With DFT (PBEsol), we obtain for Ti2HfNbRu4 (P4/mmm, No. 123) a lowest optical phonon at the zone centre (negative if imaginary) of 121.1 cm⁻¹, a resistivity from phonons at 300 K (in the basal plane) of 14.96 μΩ cm, a resistivity from phonons at 300 K (along c) of 15.19 μΩ cm, an electron-phonon coupling constant λ of 0.329 and an electrons' mean free path at 300 K of 14.28 nm.
Calculations on Rb2MgC2O6 (R-3m, No. 166) with optB88-vdW yield an electron effective mass of 1.23 electron masses.
With DFT (PBEsol), we obtain for hexagonal yttrium disilicide (under +2.4% shear between [0001] and [1-100]) (remark: without LO-TO splitting) a highest zone-center phonon of 417 cm⁻¹.
With r2SCAN meta-GGA, we obtain for K2SrCdBiSb (I212121) (on the lattice of K2CaCdBiSb) (remark: without LO-TO splitting) a highest zone-center phonon of 170 cm⁻¹.
With DFT (PBEsol), we obtain for AuPd2Zn (P4/mmm) a formation energy of -0.33 eV per atom.
Calculations on RbCdAs (P4/nmm) (on the lattice of KCdAs) with evGW0@r2SCAN yield a calculated smallest direct gap of 1.197 eV.
With r2SCAN+rVV10, we obtain for NiCuAg3 (Cm, No. 8) a density of states within about 0.2 eV of the Fermi level of 0.411 states/eV per atom.
With HSE06 hybrid DFT, we obtain for LaCN2F (Cmcm, No. 63) a calculated band gap of 3.97 eV.